Calculated properties

the reaction CH3* → CH2* + H* on Rh(211) was studied in optB88-vdW//rev-vdW-DF2 (remark: the same calculation in rev-vdW-DF2 missed its lab check), where its activation barrier from the adsorbed reactant equals 0.42 eV.
Within DFT-r2SCAN, bulk InAs (F-43m) in which O substitutes for 6.25% of the As (N_O = 1.1×10²¹ cm⁻³) (regular array of uncharged dopant atoms, r2SCAN+rVV10-optimized cell of the undoped host, spin-orbit effects omitted) (remark: not checked against measurements; its carriers are neither clearly free nor bound) is found to have a shift of the valence band edge on doping (aligned at the host's cores) of -0.128 eV, a spectral weight kept by the valence band edge of 85 % and a share of the valence band edge on O of 1.9 %.